DFT results

| Crystal | Space group | Case | Functional | Result |
|---|---|---|---|---|
| Pd₂Si | P6̄2m, No. 189 | isolated [21̄1̄0] nanowire with a diameter of 0.58 nm, made, 12 atoms per repeat, as Pd8Si4 | r2SCAN | fraction of bulk bonds broken in the ideal cut (bond cutoff 3.06 Å) 42 %; ratio of undercoordinated to total atoms Nuc/N_tot for the ideal bulk truncation 100 % |
| Ta | Im3̄m, No. 229 | isolated [100] nanowire with a diameter of 1.06 nm, made, 16 atoms per repeat | r2SCAN | fraction of bulk bonds broken in the ideal cut (bond cutoff 3.44 Å) 27 %; ratio of undercoordinated to total atoms Nuc/N_tot for the ideal bulk truncation 75 % |